Calculated properties

Si0.5Ge0.5(100)-(2×1), with one H on each dimer atom versus amorphous SiO2 with 4.1 OH per nm², initial uptake of Si2H6 with no inhibitor, precursor partial pressure 10 Pa
functional: transition-state theory on r2SCAN+rVV10 (no better than guessing on published processes)
remark: this method missed its lab check on sticking probabilities; first steps on ideal surfaces, not a film's selectivity; one patch of a glass that a learned potential made; the slab has a lower form; this approach missed its lab check on selectivity
log10 of the uptake rate on H-terminated SiGe over that on SiO2 (400 °C): -3.9
log10 of the uptake rate on H-terminated SiGe over that on SiO2 (500 °C): -3.3
log10 of the uptake rate on H-terminated SiGe over that on SiO2 (600 °C): -3.0